Calculated properties

We ran LDA on Ru₂IrCuAl₂(101) (P4/mmm) (film thickness 8.4 Å) and found that its N(E) within ~0.2 eV of E_F is 1.034 states/eV per atom.